DFT results

Q: What does a mean-field microkinetic model on rev-vdW-DF2 (worse than guessing on published processes) give for the AB-type thermal ALD process for Ir on Ir(111) (A = Ir(C2H4)2Cp, B = H2O) (doses: 10 Pa for 2 s then 100 Pa for 10 s, with 5 s purges) (remark: this model missed its lab check; the model has no sink for the precursor's carbon, so any that stays limits growth; self-limited growth)?
A: The net number of Ir atoms deposited per unit area per cycle at 400 °C is 2.1 atoms/nm².